Computed values

According to r2SCAN, cubic TiPdPtIn [F$\bar{4}$3m, No. 216] has an average partial charge on titanium by Bader partitioning of 1.56 e, an average partial charge on palladium by Bader partitioning of -0.76 e, an average partial charge on platinum by Bader partitioning of -1.41 e and an average partial charge on indium by Bader partitioning of 0.61 e. At the r2SCAN+U level, monoclinic Co$_5$(HPO$_4$)$_2$(PO$_4$)$_2$·4H$_2$O [C2/c, No. 15] shows a m*$_{DOS}$ (electrons) of 17 m_0, a N$_C$ (300 K) of 1.7e+21 cm⁻³, an energy offset of the next same-spin conduction band of 0.00 eV, an energy offset to the CBM of the other spin channel of 0.03 eV, a m$_h$* of 33 m_0 and a hole DOS effective mass of 15 m_0. At the r2SCAN level, monoclinic BaBiBS$_4$ [C2/m, No. 12] shows a number of 5p electrons per barium atom in filled states of 6.0, a DOS-weighted average of E − E$_{VBM}$ over occupied Ba 5p states of -12.02 eV, a number of 6s electrons per bismuth atom in filled states of 1.9, a DOS-weighted average of E − E$_{VBM}$ over occupied Bi 6s states of -9.82 eV, a number of 6p electrons per bismuth atom in filled states of 2.2 and a number of 2p electrons per boron atom in filled states of 2.3. According to r2SCAN, cubic Na$_6$VH$_8$ [Fm$\bar{3}$m, No. 225] has a number of 3d electrons per vanadium atom in filled states of 3.9, a DOS-weighted average of E − E$_{VBM}$ over occupied V 3d states of -0.65 eV, a number of 1s electrons per hydrogen atom in filled states of 1.5 and a DOS-weighted average of E − E$_{VBM}$ over occupied H 1s states of -2.99 eV. According to r2SCAN, EuPaP2 [R-3m] has a density of states at the Fermi level with spin-orbit coupling of 1.14 per eV per atom. According to r2SCAN, triclinic SrHf$_{15}$O$_{31}$ [P1, No. 1] has an average partial charge on strontium by Bader partitioning of 1.58 e, an average partial charge on hafnium by Bader partitioning of 2.72 e and an average partial charge on oxygen by Bader partitioning of -1.37 e. According to r2SCAN, cubic Ta$_2$VRu [Fm$\bar{3}$m, No. 225] has a net magnetic moment μ of 0.21 μB/atom. According to r2SCAN, cubic Fr$_2$Ba$_2$(CO$_3$)$_3$ [I2$_1$3, No. 199] has an average partial charge on francium by Bader partitioning of 0.91 e, an average partial charge on barium by Bader partitioning of 1.68 e, an average partial charge on carbon by Bader partitioning of 2.30 e and an average partial charge on oxygen by Bader partitioning of -1.34 e.